Compound & Space group & Functional & Result \\
\hline
Sc$_5$BiSe$_4$ & Immm, orthorhombic & r2SCAN+rVV10 & volume 21.5 Å³ per atom \\
HgRh$_4$Y$_3$ & R$\bar{3}$m, rhombohedral & PBEsol & bulk modulus 132 GPa \\
Ba8In8O19 & Cm & r2SCAN & bulk modulus 96 GPa \\
Sr2PtCu & P21/m & the Boltzmann equation for a metal (r2SCAN, scaled by Ziman's formula, with PBEsol's spin-orbit correction) & phonon-limited resistivity at 77 K by Ziman's formula 3.56 μΩ cm \\